RuPt (P6̄m2), pressurized to 4 GPa; DFT (PBEsol); atomic volume: 14.0 Å³/atom
MnFeCo3Pd3 (Pmmm); DFT-LDA (remark: doubtful); density of electronic states g(E) within roughly 0.2 eV on either side of the Fermi level: 1.337 states/eV per atom; spin polarization near the Fermi level: 0.78 %